DFT results

Q: What does optB88-vdW//rev-vdW-DF2 give for the loss of one H atom from adsorbed CH2CO to the W(110) surface, leaving CHCO* and H* (remark: the same calculation in rev-vdW-DF2 missed its lab check)?
A: The reaction barrier measured from the adsorbed reactant is 0.62 eV and the TS energy vs. gas-phase reactant is -2.31 eV.

Q: What does HSE06 on r2SCAN+rVV10 geometries give for non-polar orthorhombic (Pbcn) Hf0.5Zr0.5O2 with Sb on 6.25% of the cation sites and compensating vacancies on 1.56% of the O sites (stress-free, one quasi-random Hf15Zr15Sb2O63 cell) (remark: not checked against measurements)?
A: The energy relative to the polar orthorhombic Pca2_1 phase is 29.3 meV per formula unit.